Y₂TiPd₆ (space group P6/mmm) by GGA-PBEsol -> spin polarization P close to the Fermi level 8.15 %
SbGa₃P₄ (space group P3m1) by vdW-DF -> calculated VBM–CBM gap 0.00 eV